Simulation summary

compound & space group & case & method & remark & formation energy at the VBM for charge state +3 [eV] & formation energy at the VBM for charge state +2 [eV] & formation energy at the VBM for charge state +1 [eV] & formation energy at the VBM for charge state 0 [eV] \\
\hline
Mg3CaGeN4 & Cm & N vacancy defect, 2a site at x = 0.73, y = 0, z = 0.33, in equilibrium with the competing phases the host would decompose into & r²SCAN with HSE06 band edges & further charges may be stable & 0.01 & 0.06 & 0.39 & 2.69 \\